Calculated properties

GaN, Cd–In complex (CdGa–InGa), charge +1, spin 1, about C1 symmetry
functional: HSE
net spin on all the Cd atoms: 0.07 electrons
net spin on all the Ga atoms: -0.07 electrons
net spin on all the In atoms: 0.00 electrons
net spin on all the N atoms: 2.00 electrons